Simulation summary

formula & space group & functional & result \\
\hline
Pt$_3$YSb & I4mm & DFT-r2SCAN & states at Fermi level with spin-orbit coupling 0.39 per eV per atom \\
Sc3Pt4In & R-3m & DFT-r2SCAN & states at Fermi level with spin-orbit coupling 0.49 per eV per atom \\
Sn$_3$CuRh$_4$Sr$_2$ & P$\bar{4}$m2 & DFT-r2SCAN & states at Fermi level with spin-orbit coupling 0.42 per eV per atom \\
Pt$_3$Ni$_2$Ta$_3$ & Immm & DFT-r2SCAN & states at Fermi level with spin-orbit coupling 0.82 per eV per atom; cohesive energy with spin-orbit coupling 6.42 eV/atom \\
Rh2TaGe & Cmcm & DFT-r2SCAN & states at Fermi level with spin-orbit coupling 0.33 per eV per atom \\
ErZnSn2 & P4/nmm & DFT-r2SCAN & states at Fermi level with spin-orbit coupling 0.39 per eV per atom \\
BaAu6Ga2Ge2 & P-1 & DFT-r2SCAN & states at Fermi level with spin-orbit coupling 0.33 per eV per atom \\
Bi$_2$AuBa$_2$ & C2/m & r2SCAN+rVV10 & states at Fermi level with spin-orbit coupling 0.08 per eV per atom \\
TiPd2Au4 & C2/m & DFT-r2SCAN & states at Fermi level with spin-orbit coupling 0.50 per eV per atom \\
Ba4Au3Ga & Pmm2 & DFT-r2SCAN & states at Fermi level with spin-orbit coupling 0.63 per eV per atom \\
La6Ga2Sn & Immm & DFT-r2SCAN & states at Fermi level with spin-orbit coupling 0.80 per eV per atom \\
CaFeIrP2 & I-4m2 & DFT-r2SCAN & states at Fermi level with spin-orbit coupling 0.58 per eV per atom; cohesive energy with spin-orbit coupling 4.77 eV/atom \\
SnZnBa & P6$_3$/mmc & DFT-r2SCAN & states at Fermi level with spin-orbit coupling 0.16 per eV per atom \\
Sn$_3$ZnSr$_2$ & Pmm2 & DFT-r2SCAN & states at Fermi level with spin-orbit coupling 0.39 per eV per atom \\
Sn$_3$In$_8$Ba$_3$ & Immm & DFT-r2SCAN & states at Fermi level with spin-orbit coupling 0.36 per eV per atom \\
La2Rh2Ir3B4 & Fmmm & DFT-r2SCAN & states at Fermi level with spin-orbit coupling 0.28 per eV per atom; cohesive energy with spin-orbit coupling 6.42 eV/atom \\
InAuMg$_2$Ba & I4mm & DFT-r2SCAN & states at Fermi level with spin-orbit coupling 0.71 per eV per atom \\
In$_5$Ir$_2$Zr$_4$ & P2/m & DFT-r2SCAN & states at Fermi level with spin-orbit coupling 0.37 per eV per atom \\
Ga$_7$Pt$_{12}$Ba$_2$ & P$\bar{6}$ & DFT-r2SCAN & states at Fermi level with spin-orbit coupling 0.43 per eV per atom \\
Ta$_6$TiC$_3$S$_6$ & C2/m & DFT-r2SCAN & states at Fermi level with spin-orbit coupling 0.30 per eV per atom; cohesive energy with spin-orbit coupling 6.75 eV/atom \\
MnAu3Al & Cmcm & DFT-r2SCAN & states at Fermi level with spin-orbit coupling 0.25 per eV per atom \\
ZnPt$_5$Rh$_4$ & P4/mmm & DFT-r2SCAN & states at Fermi level with spin-orbit coupling 1.24 per eV per atom; cohesive energy with spin-orbit coupling 4.95 eV/atom \\
AlPtMgLa & Cmc2$_1$ & DFT-r2SCAN & states at Fermi level with spin-orbit coupling 0.41 per eV per atom; cohesive energy with spin-orbit coupling 4.44 eV/atom \\
CaAuZnAl2 & I4mm & DFT-r2SCAN & states at Fermi level with spin-orbit coupling 0.37 per eV per atom \\
Ni9Ge2Sb & P4/mmm & DFT-r2SCAN & states at Fermi level with spin-orbit coupling 0.33 per eV per atom \\
Zn$_4$PtPdLa$_2$ & Amm2 & DFT-r2SCAN & states at Fermi level with spin-orbit coupling 0.46 per eV per atom \\
Zn$_5$Pt$_2$Sr$_5$ & C2/m & DFT-r2SCAN & states at Fermi level with spin-orbit coupling 0.59 per eV per atom \\
SnAu$_3$Ba$_2$ & Imm2 & DFT-r2SCAN & states at Fermi level with spin-orbit coupling 0.47 per eV per atom \\
Au$_2$Pd$_3$Ba$_3$ & Cmcm & DFT-r2SCAN & states at Fermi level with spin-orbit coupling 0.44 per eV per atom \\
Al$_{14}$Ta & P4$_2$/mnm & DFT-r2SCAN & states at Fermi level with spin-orbit coupling 0.36 per eV per atom; cohesive energy with spin-orbit coupling 3.85 eV/atom \\
NaRhTeO6 & P-31c & DFT-r2SCAN & states at Fermi level with spin-orbit coupling 0.20 per eV per atom \\
SnMg$_2$Sc & P4/mmm & DFT-r2SCAN & states at Fermi level with spin-orbit coupling 0.35 per eV per atom \\